{"formula": "Na₂CoF₂Cl₂", "sg": "C2/m", "xc": "r2SCAN meta-GGA", "computed HOMO-LUMO gap [eV]": 1.514}
{"formula": "RuNi₄Al₅", "sg": "C2/m", "xc": "DFT (PBEsol)", "electronic density of states near the Fermi level (within about 0.2 eV) [states/eV per atom]": 0.490, "Voigt–Reuss–Hill shear modulus [GPa]": 74.43, "Young's modulus E in the Hill approximation [GPa]": 196.3, "ν_VRH": 0.319, "polycrystalline longitudinal sound velocity [km/s]": 6.573, "transverse elastic wave velocity in the polycrystal [km/s]": 3.390}
{"formula": "TiTaMo₂", "sg": "P4/mmm", "case": "Zr substituting for Ta (Zr_Ta), substituted fraction x = 1/8", "xc": "DFT (PBEsol)", "substitutional energy [eV]": 0.65}
{"formula": "V2Pd", "sg": "Fmmm", "xc": "HSEsol", "electronic density of states near the Fermi level (within about 0.4 eV) [states/eV per atom]": 1.028}
{"formula": "Ba2CaPd3Bi4", "sg": "P-4m2", "case": "neutral Pd-on-Bi antisite (site 2 of 3), 30-atom cell", "xc": "HSE06 hybrid DFT", "electronic density of states near the Fermi level (within about 0.4 eV) [states/eV per atom]": 0.399}
{"formula": "Ca₃V₂O₈", "sg": "C2/m", "case": "Ti substituting for vanadium (Ti_V), substituted fraction x = 1/8", "xc": "DFT (PBEsol)", "computed widest band gap in the vicinity of the Fermi level [eV]": 3.266, "computed HOMO-LUMO gap [eV]": 0.000, "observed": "undoped Ca3V2O8 (R3c): optical gap 3.5 eV (fundamental absorption boundary, optical absorption)"}
{"formula": "TiTaRu₂", "sg": "Cmmm", "case": "Nb substituting for Ti (Nb_Ti) (site 2 of 2), substituted fraction x = 1/6", "xc": "SCAN+rVV10", "electronic density of states near the Fermi level (within about 0.4 eV) [states/eV per atom]": 0.833}
{"formula": "MnSe", "sg": "P6₃/mmc", "xc": "r2SCAN meta-GGA", "remark": "not the ground state", "electronic density of states near the Fermi level (within about 0.4 eV) [states/eV per atom]": 0.462, "spin polarization P close to the Fermi level [%]": 24.57, "highest spin magnetic moment among all atomic sites [μ_B]": 4.060}
{"formula": "Sc₃Se₂S(001)", "sg": "Immm", "case": "22.8 Å thin film", "xc": "DFT (PBEsol)", "WF [eV]": 3.24}
{"formula": "V₇Ru(100)", "sg": "I4/mmm", "case": "8.4 Å thin film", "xc": "vdW-DF2", "remark": "doubtful: it includes the strain energy of another functional's geometry", "surface energy per unit area [J/m^2]": 2.19}
{"formula": "NbSi₂C₃(010)", "sg": "Imm2", "case": "9.7 Å thin film", "xc": "HSE06 hybrid DFT", "computed energy gap [eV]": 0.00}
{"formula": "In₅Se₈", "sg": "I-4m2", "xc": "HSE06 hybrid DFT", "electronic density of states near the Fermi level (within about 0.4 eV) [states/eV per atom]": 0.476}
{"formula": "Zn8S5Te3", "sg": "Cm", "xc": "r2SCAN meta-GGA", "formation enthalpy [eV atom⁻¹]": -0.77}
{"formula": "CuInSn", "case": "(101) film, thickness ≈ 11 Å, indexed as {111} in the underlying cubic cell", "xc": "v2-sregTM", "WF [eV]": 4.28}
{"formula": "Y2AuZn5", "sg": "P21/m", "case": "neutral Y-on-Au antisite, 32-atom cell, from the pure elements", "xc": "TM", "remark": "doubtful: it includes the strain energy of another functional's geometry", "ΔE_f [eV]": 2.34}
{"formula": "MnAu₃(0001)", "sg": "P6₃/mmc", "case": "4.7 Å thin film", "xc": "DFT (PBEsol)", "remark": "not the ground state; doubtful", "spin polarization P close to the Fermi level [%]": -19.30}